At the r2SCAN level, Al₃Pt₂Ru₂Ti (P4mm) shows a lattice constant a of 3.096 Å and a lattice constant c of 11.77 Å.

At the r2SCAN level, a neutral Ge vacancy (next to 1 Ge, 2 Si and 1 Sn) in Si4Ge3Sn (Cmm2) (32-atom cell, from the pure elements) shows a defect formation energy of 2.6 eV.

At the r2SCAN level, a (001)-oriented surface of NbTi₈ (I4/mmm) (8.0 Å thick film) shows a mean distance to the nearest neighbour of 2.741 Å, a distance between the film's outermost nuclei of 5.919 Å and a shortest distance between two atoms of 2.699 Å.

According to r2SCAN, the neutral Mn vacancy (VMn) in MnN₂W (P6₃/mmc) (32-site supercell) has a density of states within about 0.4 eV of the Fermi level of 0.226 states/eV per atom, a spin polarisation near the Fermi level of 77.35 %, a net spin moment of the cell of 33.02 μB and a largest spin moment on one atom of 4.239 μB.

At the HSE12s level, a (010)-oriented surface of AsCaZn (C2/m) (6.3 Å thick film) shows an electron affinity of 3.1 eV.

According to OFR2, a (11-20)-oriented surface of GaMg₃ (P-6m2) (7.9 Å thick film) (remark: doubtful: it includes the strain energy of another functional's geometry) has a surface energy of 0.7 J/m2.

At the PBEsol level, AlO₂Rb (I-42d) shows an elastic Debye temperature of 373.4 K.

At the LDA level, a (110)-oriented surface of fluorite-type PtSn₂ (Fm-3m) (9.1 Å thick film) (remark: doubtful: it includes the strain energy of another functional's geometry) shows a surface energy of 0.8 J/m2.

At the r2SCAN+D3(BJ)-ATM level, a neutral Bi-on-S antisite defect (BiS) (site 2 of 3) in a sheet of Bi₅S₃SbTe₆ (30-site supercell) (remark: doubtful: the moment doesn't fit the electron count, so bands are partly filled on this k-mesh) shows a theoretical widest gap near the Fermi level of 0.983 eV and a theoretical gap between filled and empty levels of 0.000 eV.

According to PBEsol, ZrHg (P4/mmm) has a density of states within about 0.4 eV of the Fermi level of 0.945 states/eV per atom, an elastic constant C11 of 118.2 GPa, an elastic constant C12 of 120.0 GPa, an elastic constant C13 of 102.9 GPa, an elastic constant C33 of 173.2 GPa and an elastic constant C44 of 77.48 GPa.

At the r2SCAN level, the neutral N vacancy (Vac_N) (next to 6 Nb) in C₂N₃Nb₃V₂ (P3m1) (40-site supercell) shows a mean outward shift of the defect site's first shell of neighbours of 0.022 Å and a largest shift of a host atom of 0.024 Å.

At the r2SCAN level, the (100) surface of La2Cu2O5 (C2/m) (6.1 Å film) shows a density of states within about 0.2 eV of the Fermi level of 0.266 states/eV per atom.

According to HSE06, Se replacing N (SeN) (3-fold site) in N₆OP₄ (Pnnm) (1 in every 24 substituted) has a lattice constant a of 6.176 Å, a lattice constant b of 6.873 Å, a lattice constant c of 6.887 Å, a mean distance from the doped site to its 3 nearest neighbours of 2.368 Å and a change in volume per atom of 1.983 %.

At the HSE06 level, a (001)-oriented surface of F₄NaV (P2₁/c) (7.3 Å thick film) shows a theoretical band gap of 3.3 eV.

At the r2SCAN+SOC level, a (100)-oriented surface of InLa₂Pd₂ (P4/mbm) (11.7 Å thick film) shows a density of states within about 0.2 eV of the Fermi level of 0.658 states/eV per atom.

According to r2SCAN, SnZnHg2S4 (P-42m) has an energy of formation of -0.4 eV/atom.